At the LDA level, monoclinic H<sub>2</sub>CdO<sub>2</sub> shows a formation energy of -1.37 eV per atom. In experiments on H2CdO2 (hexagonal, P-3m1), the formation enthalpy is -561 kJ/mol (298 K).
According to RPBE, InGa2As3 (I-4m2) (+1.6% biaxial strain in the (001) plane, other dimensions held) has a lowest optical phonon at the zone centre (negative if imaginary) of 57.85 cm⁻¹.
According to MACE-MPA-0 (machine-learned potential), ordered Hg<sub>0.2</sub>Zn<sub>0.8</sub>S (I-4m2) has a lowest optical phonon at the zone centre (negative if imaginary) of 33.34 cm⁻¹.
At the PBEsol level, SiGe (P63/mmc) shows a density of 4.745 g/cm³, a mean distance to the nearest neighbour of 2.605 Å, a lattice constant a of 3.759 Å, a lattice constant c of 5.761 Å and a shortest distance from Si to another atom of 2.605 Å.
At the AM05 level, NbAs2 (Pa-3) shows a density of states within about 0.4 eV of the Fermi level of 1.165 states/eV per atom and an energy relative to the C2/m structure of 779.1 meV/atom.
At the RPBE level, PtPdSi (Pm) shows a volume of 14.9 Å³ per atom.
At the TPSS level, ordered Sn<sub>0.75</sub>Ge<sub>0.25</sub>O<sub>2</sub> (Immm) (ε<sub>biax</sub> = +1% in the (100) plane) shows a hole mass (harmonic mean over directions) of 1.404 m_e.
At the HSE06@PBE level, a sheet of HfSSe (under an in-plane biaxial strain of -0.5%) shows a calculated smallest direct gap of 2.551 eV.